Ca2Ni3PdP4 in No. 115; DFT-r2SCAN; shear modulus μ: 52.7 GPa; Young's modulus: 139 GPa; Poisson's ratio: 0.32; ρ: 5.40 g cm⁻³; bulk modulus under hydrostatic loading: 125 GPa; A^U: 0.18
CaAg10Al2 in No. 69; DFT-r2SCAN; shear modulus μ: 27.5 GPa; Young's modulus: 74.8 GPa; Poisson's ratio: 0.36; ρ: 8.15 g cm⁻³; bulk modulus under hydrostatic loading: 89.5 GPa; A^U: 0.64
NaSr3Gd(PO4)3F in No. 147; DFT-r2SCAN; shear modulus μ: 40.4 GPa; Young's modulus: 104 GPa; Poisson's ratio: 0.29; ρ: 4.40 g cm⁻³; bulk modulus under hydrostatic loading: 81.7 GPa; A^U: 0.40
Y6Rh2C in No. 14; DFT-r2SCAN; shear modulus μ: 26.7 GPa; Young's modulus: 70.5 GPa; Poisson's ratio: 0.32; ρ: 5.70 g cm⁻³; bulk modulus under hydrostatic loading: 64.0 GPa; A^U: 0.30
ThCoGa4 in No. 63; DFT-r2SCAN; shear modulus μ: 57.1 GPa; Young's modulus: 146 GPa; Poisson's ratio: 0.28; ρ: 8.94 g cm⁻³; bulk modulus under hydrostatic loading: 109 GPa; A^U: 0.30
K2BaNb2O7 in I4/mmm; DFT-r2SCAN; shear modulus μ: 53.3 GPa; Young's modulus: 137 GPa; Poisson's ratio: 0.28; ρ: 4.81 g cm⁻³; bulk modulus under hydrostatic loading: 99.7 GPa; A^U: 1.9
Hf2MnCoIr2Al2 in No. 115; DFT-r2SCAN; shear modulus μ: 77.5 GPa; Young's modulus: 203 GPa; Poisson's ratio: 0.31; ρ: 12.3 g cm⁻³; bulk modulus under hydrostatic loading: 175 GPa; A^U: 1.1
La4MgAg5 in No. 123; DFT-r2SCAN; shear modulus μ: 15.0 GPa; Young's modulus: 41.3 GPa; Poisson's ratio: 0.37; ρ: 7.18 g cm⁻³; bulk modulus under hydrostatic loading: 51.8 GPa; A^U: 1.1
AgAuS2 in C2/m; r2SCAN+rVV10; shear modulus μ: 15.3 GPa; Young's modulus: 41.6 GPa; Poisson's ratio: 0.35; ρ: 7.65 g cm⁻³; bulk modulus under hydrostatic loading: 40.4 GPa; A^U: 6.0
LaFeAs2 in No. 51; DFT-r2SCAN; shear modulus μ: 44.5 GPa; Young's modulus: 114 GPa; Poisson's ratio: 0.28; ρ: 6.76 g cm⁻³; bulk modulus under hydrostatic loading: 84.7 GPa; A^U: 0.11
Ti6NiSb2 in No. 189; DFT-r2SCAN; shear modulus μ: 66.0 GPa; Young's modulus: 168 GPa; Poisson's ratio: 0.27; ρ: 6.23 g cm⁻³; bulk modulus under hydrostatic loading: 119 GPa; A^U: 0.34
Ca2Au4Zn3Al in No. 115; DFT-r2SCAN; shear modulus μ: 9.9 GPa; Young's modulus: 28.5 GPa; Poisson's ratio: 0.44; ρ: 9.01 g cm⁻³; bulk modulus under hydrostatic loading: 72.2 GPa; A^U: 3.8
YRhIr2B2 in No. 65; DFT-r2SCAN; shear modulus μ: 126 GPa; Young's modulus: 323 GPa; Poisson's ratio: 0.28; ρ: 12.5 g cm⁻³; bulk modulus under hydrostatic loading: 248 GPa; A^U: 0.42
ScMgRhSn in F-43m; DFT-r2SCAN; shear modulus μ: 37.2 GPa; Young's modulus: 100 GPa; Poisson's ratio: 0.35; ρ: 6.81 g cm⁻³; bulk modulus under hydrostatic loading: 113 GPa; A^U: 6.3
PbBAsO5 in No. 144; DFT-r2SCAN; shear modulus μ: 42.8 GPa; Young's modulus: 111 GPa; Poisson's ratio: 0.30; ρ: 6.04 g cm⁻³; bulk modulus under hydrostatic loading: 89.6 GPa; A^U: 0.19; vs lab value: PbBAsO5 (phase not stated): density 6.098 g/cm³ (single crystal, X-ray density)
BiSnF5 in No. 8; DFT-r2SCAN; shear modulus μ: 13.7 GPa; Young's modulus: 34.9 GPa; Poisson's ratio: 0.27; ρ: 6.45 g cm⁻³; bulk modulus under hydrostatic loading: 22.8 GPa; A^U: 4.9